DFT results

Crystal & Symmetry & System & Theory & Number of atoms left out of place (interstitial, shifted or on another element's site) & Number of atoms that took a like atom's site & Final distance of the struck atom from its site [Å] \\
\hline
magnesium oxide (MgO) & Fm3̄m & primary knock-on oxygen atom, 184-atom simulation box at 0 K, individual trajectory at recoil energy 24.8 eV, 6 bonded Mg neighbours, impulse along [-0.24 -0.73 1] at 37° to the direction towards one of them, O atom 2.9 Å forward along the recoil axis and 0.7 Å off it & r2SCAN molecular dynamics & 2 & 0.00 & 2.3 \\